DFT results

r2SCAN gives SnGeS2 [Pmn21] an average in-plane hole effective mass (r2SCAN) of 0.27 m0.